Simulation summary

formula  symmetry  system  theory  calculated VBM–CBM gap [eV]  observed
PbTe  Fm-3m  at 4 GPa  r²SCAN  0.91  PbTe (rock salt, Fm-3m) at ambient pressure: band gap = 0.31 eV (300 K)
Mo2SSe3  P3m1  +1.5% biaxial strain in the (0001) plane, other dimensions held  GW (G₀W₀@PBE)  0.97  -